Simulation summary

When an I_Te center (site 2 of 2) in ordered In0.75Ga0.25Te0.75Se0.25 (space group Cm, #8) (8.33% I doping) is calculated with r2SCAN, the a-axis lattice constant is 6.740 angstrom, the b lattice parameter is 12.31 angstrom, the lattice parameter c is 7.048 angstrom, the average bond length at the dopant site (2 nearest neighbors) is 2.865 angstrom and the atomic volume change ΔΩ/Ω_0 is 2.289 %.

When a (11-20) slab of LaCuS2 (space group P3m1, #156) (6.1 Å thick film) is calculated with PBEsol, the conduction band minimum below the vacuum level is 2.80 eV.

We ran TM on substitutional vanadium on the niobium site (site 2 of 2) in TaNb2N3 (space group Imm2, #44) (sublattice concentration 1/8) (remark: doubtful: it includes the strain energy of another functional's geometry) and found that its substitution energy is 0.33 eV.

When Cd2HfSnO6 (space group P2_1/c, #14) is calculated with TPSS (remark: doubtful: it includes the strain energy of another functional's geometry), the excess enthalpy over a mechanical mixture of Pnma CdSnO3 and Pnma CdHfO3 is -3.974 meV atom⁻¹.

We ran BEEF-vdW on a thin film exposing the (101) face of BaPt4Al4 (around 8 Å in thickness, indices relative to the ordered structure's axes, outermost Al exchanged for Zn) (remark: doubtful) and found that its density of electronic states g(E) within roughly 0.2 eV on either side of the Fermi level is 0.504 states/eV per atom.

When a Va_Ga^× center (site 1 of 2) in V12Ga3Sn (space group Pmmm, #47) (32-atom host supercell, chemical potentials taken from the elemental phases) is calculated with PBEsol, the formation energy is 3.83 eV.

We ran HISS on ordered SnS1.25Se0.25Te0.5 (space group Pm, #6) and found that its density of electronic states g(E) within roughly 0.4 eV on either side of the Fermi level is 0.129 states/eV per atom.

When a (100) slab of NbRu3 (space group I4/mmm, #139) (7.7 Å thick film) is calculated with HSE06 (remark: doubtful: it includes the strain energy of another functional's geometry), the specific surface energy is 2.91 J m⁻².

When an In_Mo center (site 2 of 2) in VMo2TaS8 (space group Pmm2, #25) (sublattice concentration 1/4) is calculated with OFR2 (remark: doubtful: it includes the strain energy of another functional's geometry), the substitution energy is 4.06 eV.

We ran HSE06 on a Va_Rb^× center in RbMgBO3 (space group P2_13, #198) (24 atoms/cell) and found that its theoretical maximum gap around the Fermi energy is 5.885 eV, its theoretical energy of the lowest unoccupied state relative to the highest occupied state is 0.000 eV, its total magnetization of the cell is 1 μB and its highest spin magnetic moment among all atomic sites is 0.096 μB.

When Ge substituting for Al (site 2 of 2) in MnFeAl2 (space group I-4m2) (1 in 18) is calculated with r2SCAN, the density of electronic states g(E) within roughly 0.4 eV on either side of the Fermi level is 0.493 states/eV per atom, the spin polarization near E_F is -56.09 %, the total magnetization of the cell is 47.57 μB and the highest spin magnetic moment among all atomic sites is 3.144 μB.

We ran r2SCAN on Sb substituting for Cd in Ag2CdSiSe4 (space group I-42m) (1 in 4) (remark: doubtful: the moment doesn't fit the electron count, so bands are partly filled on this k-mesh) and found that its total magnetization of the cell is 0.705 μB and its highest spin magnetic moment among all atomic sites is 0.208 μB.

We ran r2SCAN+D3(BJ) on FrInO2 (space group I-42d, #122) and found that its theoretical maximum gap around the Fermi energy is 2.236 eV and its theoretical energy of the lowest unoccupied state relative to the highest occupied state is 2.236 eV.

When a Va_Se^× center (site 2 of 2) in a sheet of ordered HfS1.5Se0.5 (36-atom host supercell, chemical potentials taken from the elemental phases) is calculated with r2SCAN (remark: doubtful), the formation energy is 3.61 eV.

We ran PBEsol on a Cs_Rb center in RbK4CuO2Se (space group P4/mmm, #123) (sublattice concentration 1/4) and found that its substitution energy is 0.06 eV.

When an Al_Zn^× center in Ag3Zn3Al (space group P6_3/m, #176) (28-atom host supercell, chemical potentials taken from the elemental phases) is calculated with PBEsol (remark: doubtful), the formation energy is 0.09 eV.